Computed values

We ran r²SCAN+rVV10 on the (112) surface of Hf15SiO32 (space group P-4m2) and found that its surface energy is 1.96 J/m².